Computed values

At the DFT (PBEsol) level, K6H2ClF3 (Cm) shows a θ_D^el of 292.8 K.

According to HSE06 hybrid DFT, Sr2Se3 (P-1) has a θ_D^el of 208.5 K.

At the DFT (PBEsol) level, Hg3AsI3 (Pm) shows a θ_D^el of 83.77 K.

According to PET-OMAD-S (machine-learned potential), BAl4AsSb4 (Imm2) has a θ_D^el of 294.6 K.

According to r2SCAN meta-GGA, aluminum orthoniobate (AlNbO4) (P2/c) has a θ_D^el of 672.5 K.

According to r2SCAN meta-GGA, Tl2CdPbS4 (I-42m) has a θ_D^el of 153.4 K.

At the r2SCAN meta-GGA level, Ca2LaPt2PdGe3 (Amm2) (at the lattice parameters of Ca2LaPt2PdSn3) shows a θ_D^el of 182.4 K.

According to r2SCAN meta-GGA, Sr2LuAsO6 (C2/m) has a θ_D^el of 396.7 K.